Computed values

crystal & space group & system & method & max. displacement of host atoms [Å] \\
\hline
LaB$_{6}$ & Pm$\bar{3}$m & neutral La interstitial (La$_\text{i}$), 28-atom cell & DFT-r2SCAN & 0.610 \\